DFT results

InBP₂ (space group #156), (112̄0) surface plane, film 3.6 angstroms in thickness / r²SCAN / VBM depth below vacuum 5.43 eV
Sb₂Se₃ (antimony selenide) (space group #62), sheet, 1L / PBE0@PBE / electron affinity 3.82 eV; vs experiment: Sb2Se3 (Pnma): electron affinity = 4.15 eV
CoCuGaAs (space group Pmn21), (010) surface, 17.3 Å film / r²SCAN / surface formation energy 1.74 J/m2
WGeSi (space group P4/nmm), (100) surface, 9.8 Å film / PBE / average DOS within approximately ±0.2 eV of the Fermi level 0.552 states/eV per atom